Compound; Space group; System; Method; Remark; Nearest-neighbour Ag–N distance, charge state +1 [Å]; Nearest-neighbour Ag–N distance, charge state 0 [Å]; Nearest-neighbour Ag–N distance, charge state -1 [Å]; Nearest-neighbour Ag–N distance, charge state -4 [Å]; Nearest-neighbour Ag–N distance, charge state -5 [Å]
alpha-Si3N4; P31c; interstitial Ag; DD-RSH-CAM; this charge state isn't settled; 2.33; 2.41; 2.51; 2.45; 2.48